Formula  Symmetry  Case  Functional  Remark  Highest power factor over relaxation time (300 K) [×10¹⁰ W/(m K² s)]  Highest power factor over relaxation time (600 K) [×10¹⁰ W/(m K² s)]  Highest power factor over relaxation time (900 K) [×10¹⁰ W/(m K² s)]
Se2S  C2  electrons  HSE06 + spin-orbit coupling  -  11  38  67
Ag3P11  Cm  holes  r2SCAN + spin-orbit coupling  The undoped crystal's own electrons and holes change the coefficient by 10 μV/K or more up to 10¹⁸ per cm³ at 900 K, and the second set's often at heavier doping and lower temperature too. Those values hang on the gap, and on giving electrons and holes the same relaxation time. r2SCAN usually makes a gap too narrow. HSE06 gives these bands a gap of 1.44 eV  2.7  7.3  14